Computed values

| compound | space group | system | theory | remark | result |
|---|---|---|---|---|---|
| Y2PtSi3 | P6/mmm, hexagonal | point defect Sb_Si, substitution level 1/12 | HISS+SOC | - | electronic DOS in a window of about ±0.4 eV centered on the Fermi energy 0.247 states/eV per atom |
| Zr3S3Se2Te | P3m1 | Sc substituting for Zr (next to 6 S), 1 in 12 | r²SCAN+rVV10 | - | electronic DOS in a window of about ±0.4 eV centered on the Fermi energy 0.191 states/eV per atom |
| ditantalum nitride | P-31m, trigonal | point defect Br_N (site 1 of 2), substitution level 1/9 | DFT (PBEsol) | - | electronic DOS in a window of about ±0.4 eV centered on the Fermi energy 0.525 states/eV per atom |
| Ta3NbW8 | P3m1 | - | vdW-DF3-opt1 | - | electronic DOS in a window of about ±0.4 eV centered on the Fermi energy 0.497 states/eV per atom |
| TaW3Mo3N7 | Cm, monoclinic | - | DFT (PBEsol) | - | electronic DOS in a window of about ±0.4 eV centered on the Fermi energy 0.475 states/eV per atom |
| NbMn | Pm-3m, cubic | - | BLYP | - | electronic DOS in a window of about ±0.4 eV centered on the Fermi energy 0.536 states/eV per atom |
| YAg7Al5 | C2, monoclinic | - | optB88-vdW | - | electronic DOS in a window of about ±0.4 eV centered on the Fermi energy 0.297 states/eV per atom |
| Hf5Ge3 | P63/mcm, hexagonal | - | PBEsol+SOC | - | electronic DOS in a window of about ±0.4 eV centered on the Fermi energy 0.528 states/eV per atom |
| AgCu8In3 | Cm, monoclinic | - | r²SCAN+D4 | - | electronic DOS in a window of about ±0.4 eV centered on the Fermi energy 0.355 states/eV per atom |
| NbCo | P63/mmc, hexagonal | - | rev-vdW-DF2 | - | electronic DOS in a window of about ±0.4 eV centered on the Fermi energy 1.210 states/eV per atom |
| ScHfCoZn | P4mm, tetragonal | point defect Zr_Hf, doped with 25% zirconium | rev-vdW-DF2 | - | electronic DOS in a window of about ±0.4 eV centered on the Fermi energy 0.790 states/eV per atom; spin polarization near the Fermi level -2.38 % |
| Pt4Ni3Al2 | C2/m, monoclinic | point defect Co_Pt (next to 4 Al, 4 Ni and 4 Pt), substitution level 1/16 | r2SCAN meta-GGA | doubtful: the cells may be in different spin or electronic states, so their differences needn't come from the stated change | electronic DOS in a window of about ±0.4 eV centered on the Fermi energy 0.710 states/eV per atom |
| Ca2YAu3 | C2/m, monoclinic | point defect Hf_Y, substitution level 1/4 | mBEEF | - | electronic DOS in a window of about ±0.4 eV centered on the Fermi energy 0.551 states/eV per atom |
| Ta5VPt2 | P-4m2 | Pd substituting for Pt, 1 in 8 | DFT (PBEsol) | - | electronic DOS in a window of about ±0.4 eV centered on the Fermi energy 1.036 states/eV per atom; spin polarization near the Fermi level 4.95 %; total magnetization of the cell 2.313 μB; largest local spin magnetic moment μ_spin 0.486 μB |
| PdPt3Ni6 | Pm, monoclinic | - | HSE06 hybrid DFT | - | electronic DOS in a window of about ±0.4 eV centered on the Fermi energy 0.310 states/eV per atom; spin polarization near the Fermi level -29.27 %; largest local spin magnetic moment μ_spin 1.292 μB |
| Hf4C3Sb | P63/mmc, hexagonal | point defect H_i^{0}, 48-atom supercell | mBEEF | doubtful | electronic DOS in a window of about ±0.4 eV centered on the Fermi energy 0.315 states/eV per atom |